compound, symmetry, case, theory, remark, total magnetic moment per atom [μB/atom], expt.
PbTi₂HfO₆, "R32, #155", -, PBE, -, 0.2, -
PbBiFeTiO₆, "Imm2, #44", +3% biaxial (001) strain at constant perpendicular cell length, r2SCAN, -, 0.5, -
B2 iron rhodium, "Pm-3m, #221", -, SCAN, -, 2.2, "saturation moment per atom 1.85 μB (CsCl-type, polycrystal, 52.0 at.% Rh; high-temperature ferromagnetic phase, extrapolated to 0 K, magnetization)"
cobalt(II) sulfide, "P4/nmm, #129", -, r2SCAN+rVV10, -, 0.3, -
NiCl2, Fm-3m, -, vdW-DF-cx, -, 0.7, -
V₄Mn₂Fe₃O₁₈, "P-1, #2", -, PBE+U, -, 0.1, -
Co₃V₄Sn₄, "P3m1, #156", with the lattice vectors of Co₃Ni₄Sn₄, PBEsol, "doubtful: the run may have ended in a false, metastable or unconverged electronic or spin state", 0.0, -
tetragonal diiron arsenide, -, +1.5% biaxial strain parallel to (001), PBE, -, 1.1, -
MnPS3, C2/m, -, mBJ, -, 0.0, -
Mn₃FeNi₁₂, "P4/mmm, #123", +4.5% biaxial (001) strain at constant perpendicular cell length, RPBE, -, 1.3, -
CdCoO₂, "P-4m2, #115", -0.5% uniaxial deformation along [110], PBE, -, 0.0, -
MoFe₂B₄, "Immm, #71", -, PBE, -, 0.2, -
Na₂AgCoO₃, "P-1, #2", -, PBE+U, -, 0.0, -
Li₂MnV₃O₈, "P6₃mc, #186", shear strain of +1.5% between the [1-100] and [0001] directions, SCAN, -, 0.6, -
CdMnSSe, Cm, -, HSEsol, -, 0.0, -
GdPdCd₄, "Cmcm, #63", -, PBE+U, -, 1.2, -